| Formula | Symmetry | System | Theory | Remark | Result |
|---|---|---|---|---|---|
| Ru | P63/mmc | F migration by the interstitial mechanism, at the highest saddle for diffusion in three dimensions, F next to 3 Ru | DFT (r2SCAN) | - | shortest F-Ru distance 1.93 Å; distance of F from the nearest ideal Ru site 1.56 Å; length of F's hop 1.59 Å |
| Sb2 cluster adsorbed on clean alpha-Al₂O₃(0001) | - | most favorable adsorption geometry found, cluster unreacted with the surface | rev-vdW-DF2 | the same calculation in r2SCAN+rVV10 missed its lab check; the flat form isn't level | binding energy per atom against isolated adatoms (positive if bound) 1.06 eV; energy to detach one atom as an isolated adatom 2.11 eV; binding energy per atom against free atoms (positive if bound) 2.29 eV |
| dual cation-doped m-Hf₀.₅Zr₀.₅O₂ (P21/c) with Al on 12.5% and Ce on 6.25% of cation sites and charge-compensating vacancies on 3.12% of O sites | - | zero pressure, one Hf₁₃Zr₁₃Al₄Ce₂O₆₂ SQS | DFT-PBEsol | not checked against measurements | mean optical permittivity 5.09 |
| Lu-Ru compound LuRu | No. 221 | r2SCAN lattice parameters and atomic positions | PBEsol + Boltzmann transport with a constant mean free path | the same calculation in r2SCAN missed its lab check | ordinary weak-field Hall coefficient at 295 K (negative if electron-like) 1.15 ×10⁻¹⁰ m³/C |
| amorphous oxide with a metal composition of In:Ga:Zn = 1:2:1 | - | O atom (bonded to 2 In, 1 Ga and 1 Zn; 3.86 Å from the defect) at an O vacancy (charge +2; the missing O was bonded to 1 In and 2 Ga; nearest metals Ga at 2.0 Å, In at 2.4 Å, Ga at 2.6 Å, Zn at 2.6 Å and In at 3.2 Å) | HSE06 on r²SCAN geometries | such values missed their lab check; a learned potential made the glass; includes a lasting rearrangement of the glass | quadrupole coupling C_Q of ¹⁷O -1.70 MHz |
| gas-phase dissociation Al(SiMe3)Cl2⁻ → Al(SiMe3)Cl⁻ + Cl | - | - | ωB97M-V//ωB97X-D3(BJ) | not checked against measurements | dissociation energy at 0 K 4.35 eV |
| thermal ALD process for MoSi₂ with Mo(C₆H₆)₂ as the first precursor and SiH₃N(CH₃)₂ as the second reactant on Si-terminated tetragonal MoSi₂(112) | - | doses: 10 Pa for 2 s then 100 Pa for 10 s, with 5 s purges | a mean-field microkinetic model on rev-vdW-DF2 (worse than guessing on published processes) | this model missed its lab check; the model has no sink for the precursor's carbon, so any that stays limits growth; saturation is unsure, as dense layers rebuild the surface; no growth of MoSi2; that may be false, as this functional puts deposition too far uphill; the lack of growth may be false, as a ligand can't leave in the model | net Mo growth per cycle (100 °C) 0.00 atoms/nm²; net Si growth per cycle (100 °C) 0.00 atoms/nm² |
| cleavage of the Rh(CO)₃–Br bond in gas-phase RhBr(CO)₃ | - | - | PBE0-D3(BJ)//ωB97X-D3(BJ) | not checked against measurements | bond dissociation energy at 0 K 3.18 eV |